Compound	Case	Theory	Remark	Initial-state In 1s core-level shift (CLS) from the mean In binding energy in the defect-free film [eV]	Defect-induced initial-state shift in the In 1s binding energy of the same atom [eV]
amorphous In-Ga-O with In:Ga = 2:1	In atom (bonded to 6 O; 3.77 Å from the defect) at interstitial H (charge -1; as H on metal; nearest metals In at 1.7 Å, Ga at 2.6 Å, In at 2.8 Å, In at 3.0 Å and In at 3.4 Å)	r2SCAN	not checked against measurements; a learned potential made the glass; usually not the lowest form at this charge; includes a lasting rearrangement of the glass; without the cell's charged background, about 0.2 eV higher per unit of positive charge; with the core hole its sign may differ	0.13	-0.23
amorphous InGaZnO4	In atom (bonded to 6 O; 3.92 Å from the defect) at an O vacancy (charge +2; the missing O was bonded to 1 In, 1 Ga and 2 Zn; nearest metals Zn at 1.9 Å, Ga at 2.0 Å, Zn at 2.4 Å, In at 2.5 Å and Ga at 3.2 Å)	r2SCAN	not checked against measurements; a learned potential made the glass; without the cell's charged background, about 0.2 eV higher per unit of positive charge; with the core hole its sign may differ	0.40	0.21
amorphous In-Zn-O with In:Zn = 1:2	In atom (with a share of the trapped electrons; neighbours O at 2.14, 2.16, 2.27 and 2.35 Å; nearest metal Zn at 2.67 Å; 1.74 Å from the defect) at an O vacancy (charge 0; the missing O was bonded to 2 In and 1 Zn; nearest metals Zn at 1.6 Å, In at 1.7 Å, In at 1.8 Å, In at 3.3 Å and Zn at 3.6 Å)	r2SCAN	not checked against measurements; a learned potential made the glass; with the core hole its sign may differ	0.54	0.61
amorphous In-Ga-Zn oxide (In:Ga:Zn = 3:2:1)	In atom (neighbours O at 2.07, 2.11, 2.20, 2.23 and 2.36 Å; H at 1.79 Å; nearest metal Ga at 2.92 Å; 1.79 Å from the defect) at interstitial H (charge -1; as H on metal; nearest metals In at 1.8 Å, Ga at 2.0 Å, Zn at 2.0 Å, Ga at 2.8 Å and Ga at 3.1 Å)	r2SCAN	not checked against measurements; a learned potential made the glass; usually not the lowest form at this charge; without the cell's charged background, about 0.2 eV higher per unit of positive charge; with the core hole its sign may differ	0.14	0.17
amorphous In-Zn-O with In:Zn = 2:1	In atom (bonded to 6 O; to 5 O without the defect; 2.77 Å from the defect) at interstitial H (charge -1; as a hydroxyl; nearest metals Zn at 2.5 Å, Zn at 2.6 Å, In at 2.7 Å, In at 2.8 Å and In at 2.9 Å)	r2SCAN	not checked against measurements; a learned potential made the glass; metals trap two of the electrons, and in HSE06 such forms are almost never as stable as charge +1; includes a lasting rearrangement of the glass; without the cell's charged background, about 0.2 eV higher per unit of positive charge; with the core hole its sign may differ	-0.24	-0.26
amorphous In<sub>2</sub>O<sub>3</sub> (a-In<sub>2</sub>O<sub>3</sub>)	In atom (bonded to 6 O; 3.09 Å from the defect) at interstitial H (charge -1; as a hydroxyl; nearest metals In at 2.3 Å, In at 2.7 Å, In at 2.7 Å, In at 2.8 Å and In at 3.1 Å)	r2SCAN	not checked against measurements; a learned potential made the glass; it may ionize in a larger cell; metals trap two of the electrons, and in HSE06 such forms are almost never as stable as charge +1; includes a lasting rearrangement of the glass; without the cell's charged background, about 0.2 eV higher per unit of positive charge; with the core hole its sign may differ	0.04	-0.08
amorphous 3:1:1 indium-gallium-zinc oxide	In atom (bonded to 5 O; 3.52 Å from the defect) at an O vacancy (charge +2; the missing O was bonded to 2 In and 1 Ga; nearest metals Ga at 2.1 Å, In at 2.2 Å, In at 2.3 Å, In at 3.1 Å and Zn at 3.4 Å)	r2SCAN	not checked against measurements; a learned potential made the glass; without the cell's charged background, about 0.2 eV higher per unit of positive charge; with the core hole its sign may differ	0.24	-0.23
amorphous In-Ga-Zn oxide (In:Ga:Zn = 5:1:6)	In atom (bonded to 5 O; 3.80 Å from the defect) at interstitial H (charge -1; as H on metal; nearest metals Zn at 1.6 Å, In at 2.0 Å, Zn at 2.4 Å, Zn at 2.6 Å and Zn at 3.2 Å)	r2SCAN	not checked against measurements; a learned potential made the glass; usually not the lowest form at this charge; includes a lasting rearrangement of the glass; without the cell's charged background, about 0.2 eV higher per unit of positive charge; with the core hole its sign may differ	-0.07	-0.14
amorphous In-Zn-O with In:Zn = 5:1	In atom (bonded to 5 O; 3.75 Å from the defect) at interstitial H (charge -1; as a hydroxyl; nearest metals In at 2.5 Å, In at 2.6 Å, In at 2.6 Å, In at 2.8 Å and In at 2.9 Å)	r2SCAN	not checked against measurements; a learned potential made the glass; it may ionize in a larger cell; metals trap two of the electrons, and in HSE06 such forms are almost never as stable as charge +1; without the cell's charged background, about 0.2 eV higher per unit of positive charge; with the core hole its sign may differ	0.14	0.12
amorphous 4:1:1 indium-gallium-zinc oxide	In atom (with a share of the trapped electrons; neighbours O at 2.10, 2.12, 2.17 and 2.63 Å; nearest metal In at 2.95 Å; 3.96 Å from the defect) at interstitial H (charge -1; as a hydroxyl; nearest metals In at 2.5 Å, In at 2.7 Å, In at 2.8 Å, In at 3.2 Å and In at 3.3 Å)	r2SCAN	not checked against measurements; a learned potential made the glass; metals trap two of the electrons, and in HSE06 such forms are almost never as stable as charge +1; includes a lasting rearrangement of the glass; without the cell's charged background, about 0.2 eV higher per unit of positive charge; with the core hole its sign may differ	0.29	0.60
amorphous In-Ga-O with In:Ga = 1:1	In atom (bonded to 6 O; to 7 O without the defect; 2.21 Å from the defect) at an O vacancy (charge 0; the missing O was bonded to 2 In and 2 Ga; nearest metals Ga at 1.3 Å, In at 1.9 Å, In at 2.2 Å, Ga at 2.6 Å and Ga at 3.6 Å)	r2SCAN	not checked against measurements; a learned potential made the glass; with the core hole its sign may differ	0.04	0.25
amorphous In-Ga-O with In:Ga = 3:1	In atom (bonded to 5 O; 3.47 Å from the defect) at an O vacancy (charge +2; the missing O was bonded to 4 In; nearest metals In at 2.5 Å, In at 2.6 Å, In at 2.7 Å, In at 2.8 Å and Ga at 2.9 Å)	r2SCAN	not checked against measurements; a learned potential made the glass; without the cell's charged background, about 0.2 eV higher per unit of positive charge; with the core hole its sign may differ	-0.33	0.04
amorphous In-Zn-O with In:Zn = 1:1	In atom (bonded to 6 O; 2.65 Å from the defect) at interstitial H (charge +1; as a hydroxyl; nearest metals Zn at 2.5 Å, In at 2.6 Å, In at 2.6 Å, In at 2.7 Å and In at 3.1 Å)	r2SCAN	not checked against measurements; a learned potential made the glass; includes a lasting rearrangement of the glass; without the cell's charged background, about 0.2 eV higher per unit of positive charge; with the core hole its sign may differ	-0.03	0.10